Computed values

The (102) surface of CoPdPt2 in P4/mmm was studied in RPBE, where its adsorption energy of whole O2 in RPBE equals -0.58 eV. Within RPBE, a (010) slab of epsilon-Cu3Sn in Cmcm is found to have an adsorption energy of whole O2 in RPBE of -0.34 eV.